crystal, space group, system, theory, remark, result
CaMgCu, P4/nmm, "(100) surface, 16.9 Å film", r2SCAN meta-GGA, -, density of states within about 0.2 eV of the Fermi level 0.648 states/eV per atom
In6N3PAs2, P31m, "(10-10) surface plane, 17.3 Å film", DFT (PBEsol), -, density of states within about 0.2 eV of the Fermi level 0.072 states/eV per atom
W4Mn, I4/m, -, r2SCAN meta-GGA, -, density of states within about 0.2 eV of the Fermi level 0.719 states/eV per atom; spin polarisation near the Fermi level 47.09 %; largest spin moment on one atom 2.739 μB
La4N2O, R-3m, "(11-20) surface, 9.1 Å film", vdW-DF3-opt2, -, density of states within about 0.2 eV of the Fermi level 0.597 states/eV per atom
PdNiCu4, -, "(110)-oriented film, about 9 Å thick, with Zn for the outermost Cu", DFT (PBEsol), doubtful, density of states within about 0.2 eV of the Fermi level 0.371 states/eV per atom
Sr6MgAg, -, "(100)-oriented film, about 9 Å thick ({110} on the underlying tetragonal axes), with Zn for the outermost Mg", r2SCAN meta-GGA, -, density of states within about 0.2 eV of the Fermi level 1.136 states/eV per atom
CaYSeS, R3m, "(11-20) surface, 4.0 Å film", HSE06 hybrid DFT, -, density of states within about 0.2 eV of the Fermi level 0.564 states/eV per atom
InSnSb, R3m, "(11-20) surface plane, 4.2 Å film", mBEEF, doubtful, density of states within about 0.2 eV of the Fermi level 0.422 states/eV per atom
CaPdPtGe2, P4/nmm, -, DFT (PBEsol), -, density of states within about 0.2 eV of the Fermi level 0.448 states/eV per atom
Pd7In3, C2/m, -, HSE06 hybrid DFT, -, density of states within about 0.2 eV of the Fermi level 0.225 states/eV per atom
Mg4FeRh5, P4/mmm, -, DFT (PBEsol), -, density of states within about 0.2 eV of the Fermi level 0.580 states/eV per atom; spin polarisation near the Fermi level 8.34 %; shear modulus (Hill average) 71.29 GPa; Young's modulus (Hill average) 183.1 GPa; elastic constant C11 213.6 GPa; elastic constant C12 114.9 GPa
Ti4TaRu, C2/m, -, DFT (PBEsol), -, density of states within about 0.2 eV of the Fermi level 1.215 states/eV per atom
Zr3GaN, Cmcm, -, HSE06 hybrid DFT, -, density of states within about 0.2 eV of the Fermi level 0.415 states/eV per atom
GaSn2Sb, I-42d, "(110) surface plane, 11.2 Å film", MS-B86bl, -, density of states within about 0.2 eV of the Fermi level 0.158 states/eV per atom
HfZr2, P6/mmm, "(10-10) surface, 8.6 Å film", rMS-RPBEl, -, density of states within about 0.2 eV of the Fermi level 1.265 states/eV per atom
ZrNbAlC, P-6m2, "(11-20) surface, 7.9 Å film", DFT-LDA, -, density of states within about 0.2 eV of the Fermi level 0.576 states/eV per atom
PtCu3, Pm-3m, "(111) surface plane, 6.4 Å film", DFT (PBEsol), doubtful, density of states within about 0.2 eV of the Fermi level 0.412 states/eV per atom
HfPd6Zn5, Cmmm, "(010) surface plane, 18.1 Å film", rev-vdW-DF2, -, density of states within about 0.2 eV of the Fermi level 0.464 states/eV per atom
LaCoAl, Pbcm, "(100) surface plane, 16.7 Å film", DFT (PBEsol), -, density of states within about 0.2 eV of the Fermi level 0.796 states/eV per atom
CrZrCN, R3m, -, HSE06 hybrid DFT, not the ground state, density of states within about 0.2 eV of the Fermi level 0.132 states/eV per atom; spin polarisation near the Fermi level 43.24 %; largest spin moment on one atom 2.561 μB
YTiNbIr2, I-4m2, -, DFT-LDA, -, density of states within about 0.2 eV of the Fermi level 0.680 states/eV per atom
Ti4Fe, I4/m, "(100) surface plane, 3.5 Å film", HISS, -, density of states within about 0.2 eV of the Fermi level 0.783 states/eV per atom
Zr4ZnSb, P4/mcc, "(101) surface plane, 4.3 Å film", DFT (PBEsol), -, density of states within about 0.2 eV of the Fermi level 1.170 states/eV per atom
CrPt5, P4/mmm, -, r2SCAN+rVV10, -, density of states within about 0.2 eV of the Fermi level 1.174 states/eV per atom; spin polarisation near the Fermi level 34.83 %; largest spin moment on one atom 2.929 μB